| Crystal | Symmetry | System | Method | Result |
|---|---|---|---|---|
| ordered Cd0.5Hg0.5Se | P4/mmm | at 0.5 GPa | GGA-PBEsol | volume 22.5 Å³ per atom |
| CaLaGeSn | Amm2 | - | r²SCAN | density 5.367 g/cm³; mean distance to the nearest neighbour 2.988 Å; lattice constant a 4.252 Å; lattice constant b 4.721 Å; lattice constant c 11.42 Å; mean distance from the Ge site to its 2 nearest neighbours 2.812 Å |
| Zr3Ir4Ge4 | Immm | - | GGA-PBEsol | density of states within about 0.4 eV of the Fermi level 0.483 states/eV per atom |
| Eu2H3Cl | P-3m1 | - | M06-SX | largest spin moment on one atom 6.786 μB |